Ca2Au5Sn [I4mm, no. 107]
functional: r2SCAN meta-GGA
optical absorption per unit volume of a small spherical particle in water between 400 and 700 nm: 24 μm²/μm³
optical absorption per unit volume of a small spherical particle in water between 700 and 1350 nm: 4.0 μm²/μm³